{"formula": "RuAl", "sg": "Pm-3m", "case": "randomly placed Ti atoms on Al sites, 11.8 per 100 lattice sites, or 24% of the Al sites", "xc": "PBEsol", "DOS at EF [states/(eV atom)]": 0.74}